First-principles data

Pb₃Sn₂Se₂Te₃ (R3m, #160) by HSE06 -> computed E_gap 0.6 eV
Zr₃Se (zirconium selenide), (110) surface slab, thickness: approx. 8 Å by HSE06 -> computed E_gap 0.0 eV
PtTe₅ (platinum telluride) (Cmmm, #65) by HSE06 -> computed E_gap 0.0 eV
La-Ta-Fe compound LaTa₂Fe₃ (P4/mmm, #123), (110) surface plane, film thickness 6.4 Å by PBEsol+DMFT -> computed E_gap 0.0 eV
K2NaZnF6, (110) film, about 9 Å thick, with Cl for the outermost F by HSE03 -> computed E_gap 0.0 eV
Mn-Ir compound MnIr₄ (I4/m, #87), (001) surface plane, film thickness 7.6 Å by PBEsol+DMFT (remark: not the ground state) -> computed E_gap 0.0 eV
MgZn₂Te₃ (magnesium zinc telluride) (I4̄m2, #119) by HSE06 -> computed E_gap 2.4 eV
Pd5Zn4Al (P4/mmm), (110) surface, 8.8 Å film by HSE06 -> computed E_gap 0.0 eV
KMgSbBr₆ (P312, #149) by HSE06 -> computed E_gap 3.8 eV
Rh-Pt-Ni compound RhPtNi₂ (I4̄m2, #119), (100) surface plane, film thickness 3.6 Å by PBEsol+SOC -> computed E_gap 0.0 eV
CsTlO₂ (cesium thallium oxide) (R3̄m, #166) by revTPSS -> computed E_gap 1.1 eV
K₂NaScF₆ (potassium sodium scandium fluoride), (100) surface slab, thickness: approx. 12 Å by HISS -> computed E_gap 7.9 eV